Calculated properties

According to r2SCAN molecular dynamics, the recoil ejection of Cu from the surface of initially bare Cu(111), then modified (added O: 9.1 per nm²) (kick along the outward normal to the Cu atom, which has 6 Cu-Cu and 2 Cu-O bonds to the surface and lies 0.75 Å below the highest atom, 0.66 nm² cell at 0 K, one trajectory after a recoil of 7.825 eV) (remark: may be off, as the trajectory didn't conserve energy well) has a rise of the Cu (at 108.06 fs) of 3.52 Å, a rise of the Cu (at 135.06 fs) of 4.04 Å and a rise of the Cu (at 162.06 fs) of 4.52 Å.